First-principles data

AlGa3N3As in Cm | PBEsol (remark: without LO-TO splitting) | highest Γ-point phonon frequency 617 cm-1
Rb2PdF5 in P4/mmm, -1.2% biaxial strain in the (100) plane | PBEsol (remark: without LO-TO splitting) | highest Γ-point phonon frequency 547 cm-1
Ga3AlPAs3 in Pmm2, +1.5% biaxial strain in the (001) plane | PBEsol (remark: without LO-TO splitting) | highest Γ-point phonon frequency 404 cm-1
SnGeSi2O8 in C2/m | r2SCAN (remark: without LO-TO splitting) | highest Γ-point phonon frequency 879 cm-1
K5ClI4 in Immm | PET-MAD-S 1.6 (machine-learned potential) (remark: without LO-TO splitting) | highest Γ-point phonon frequency 143 cm-1
Ti4Pd in I4/mmm | r2SCAN (remark: without LO-TO splitting) | highest Γ-point phonon frequency 293 cm-1
BiIn2SbTe6 in Cm | rVV10 (remark: without LO-TO splitting) | highest Γ-point phonon frequency 148 cm-1
MgCd2ZnSe4 in P-42m | PBEsol (remark: without LO-TO splitting) | highest Γ-point phonon frequency 282 cm-1